DFT results

* CoMn2Zn (space group P4mm), (1 1 0) surface plane, t_film = 6.0 Å: HISS (remark: doubtful: the run may have ended in a false, metastable or unconverged electronic or spin state) workfunction 4.63 eV
* Al4C5Zr2 (space group R-3m): r²SCAN+rVV10 average DOS within approximately ±0.4 eV of the Fermi level 0.152 states/eV per atom